Computed values

With r2SCAN meta-GGA, we obtain for Pb2Cd2SeSTe2 in Pm a calculated smallest direct gap of 0.576 eV.

When unstrained AlP (cubic, F-43m) is measured, the smallest direct gap is 3.6 eV (4.2 K, at Γ point). With LC-ωPBE, we obtain for zinc-blende AlP in F-43m (+3.6% strain along [111], no Poisson relaxation) a calculated smallest direct gap of 8.484 eV.